DFT results

(001) VMo11 surface [Immm], film 13.2 angstroms in thickness
functional: HSEsol
remark: doubtful: it includes the strain energy of another functional's geometry
surface energy: 3.41 J/m²

(100) LiMgBN2 surface [I-4m2], film 7.6 angstroms in thickness
functional: rMS-RPBEl
electron affinity: 1.74 eV

(11-20) TiZnGa surface [P-6m2], film 16.7 angstroms in thickness
functional: rev-vdW-DF2
remark: doubtful: it includes the strain energy of another functional's geometry
surface energy: 1.53 J/m²

(100) YNiZnSi2 surface [I-4m2], film 5.9 angstroms in thickness
functional: GGA-PBEsol
density of states within about 0.2 eV of the Fermi level: 0.609 states/eV per atom

MoPtNi2 [I4/mmm], neutral vacancy on the Pt sublattice (V_{Pt}), supercell of 32 atoms
functional: r2SCAN+rVV10
density of states within about 0.4 eV of the Fermi level: 0.837 states/eV per atom

SrCa2Ga2 [I4/mmm]
functional: r2SCAN+SOC
density of states within about 0.4 eV of the Fermi level: 0.758 states/eV per atom

Sn3Cd2S5 [C2/m]
functional: HSE06 hybrid DFT
calculated band gap: 0.68 eV

(11-20) V2Fe surface [P-3m1], film 8.1 angstroms in thickness
functional: PET-OMat-S (machine-learned potential)
surface energy: 2.72 J/m²

In4SnO8 [C2/m], neutral vacancy on the In sublattice (V_{In}) (4-fold site), 26-atom supercell, elemental reference states
functional: HSE06 hybrid DFT
remark: doubtful: it includes the strain energy of another functional's geometry
formation energy: 8.75 eV

(100) CsRbOsO4 surface [I-4], film 13.2 angstroms in thickness
functional: GGA-PBEsol
electron affinity: 3.43 eV

(110) Ta4Rh surface [I4/m], film 5.0 angstroms in thickness
functional: MACE-MPA-0 (machine-learned potential)
surface energy: 2.82 J/m²

(110) ZrPtPdIn surface [F-43m], film 6.9 angstroms in thickness
functional: HSE12+SOC
calculated band gap: 0.00 eV

Sr8SiGe3O16 [P1]
functional: SevenNet-0+D3(BJ) (machine-learned potential)
volume: 14.8 Å³ per atom

Ga4Al2P3As3 [P-4m2], Sn dopant on a Ga site (Sn_{Ga}) (site 1 of 2), sublattice concentration 1/16
functional: HSE06 hybrid DFT
remark: doubtful
substitution energy: 2.05 eV

trirutile Ta2VO6, Zr dopant on a Ta site (Zr_{Ta}), sublattice concentration 1/8
functional: r2SCAN meta-GGA
remark: not the ground state
net spin moment of the cell: 11 μB
largest spin moment on one atom: 2.089 μB

BiSb2Te4 [R-3m], nanosheet, 1-layer
functional: r2SCAN+D3(BJ)
work function: 4.27 eV

TiMoGe4 [C2/m], neutral vacancy on the Ge sublattice (V_{Ge}) (next to 5 Ge, 3 Mo and 2 Ti), 36-atom supercell, elemental reference states
functional: r2SCAN meta-GGA
formation energy: 1.90 eV

TiNbNi2Si4 [P4mm], neutral Nb vacancy, 32-atom cell
functional: r2SCAN meta-GGA
density of states within about 0.4 eV of the Fermi level: 0.591 states/eV per atom

NbF4 [I4/mmm]
functional: optPBE-vdW
volume: 13.7 Å³ per atom

WRh2Co, slab cut parallel to the (100) plane, ~8 Å thick ({0001} of the parent hexagonal lattice)
functional: GGA-PBEsol
work function: 5.31 eV

La2ScFeO6 [P-1], neutral vacancy on the O sublattice (V_{O}) (site 2 of 3), supercell of 30 atoms
functional: GGA-PBEsol
remark: not the ground state
net spin moment of the cell: 13 μB
largest spin moment on one atom: 3.692 μB

BaIrPdIn2 [P4/nmm]
functional: GGA-PBEsol
volume: 23.5 Å³ per atom

M-YTaO4 [C2/c], Ir substituting for Ta, 1 in 4
functional: r2SCAN meta-GGA
net spin moment of the cell: 2 μB
largest spin moment on one atom: 0.906 μB

HfNiZn11 [P-1]
functional: r2SCAN meta-GGA
lattice constant a: 4.964 Å
lattice constant b: 6.536 Å
lattice constant c: 6.586 Å